HSE06+D3 predicts that Ag3Ga2InSe6 [I-4, no. 82] has a calculated least direct gap of 1.34 eV, a calculated band gap with spin-orbit coupling of 1.28 eV, a density of 5.84 g/cm³ and an energy above competing phases of 1 meV/atom.

HSE06 gives N2WY [P-1, no. 2] a calculated least direct gap of 0.76 eV.

HSE06 gives Cu2GeMgTe4 [I-42m, no. 121] a calculated least direct gap of 1.01 eV, a calculated band gap with spin-orbit coupling of 0.76 eV, a density of 5.32 g/cm³ and an energy above competing phases of 5 meV/atom.

HSE06 gives Ag2MgSnTe4 [I-4, no. 82] a calculated least direct gap of 1.09 eV and a calculated band gap with spin-orbit coupling of 0.86 eV.

HSE06 gives orthorhombic epsilon-Ga2O3 a calculated least direct gap of 4.28 eV and a calculated band gap with spin-orbit coupling of 4.28 eV. In the lab, it shows a smallest direct gap of 5.0 eV (ε (κ)) and a band gap of 4.9 eV (κ).

r2SCAN0 gives hafnon (HfO4Si) a calculated least direct gap of 8.88 eV, a density of 7.04 g/cm³ and an energy above competing phases of -44 meV/atom. As measured, it has a density of 7 g/cm³ (tetragonal, 298 K).

r2SCAN predicts that benitoite-type BaO9Si3Ti has a calculated least direct gap of 3.71 eV.

HSE06 gives HgIn2Se3 [R3m] a calculated least direct gap of 0.07 eV.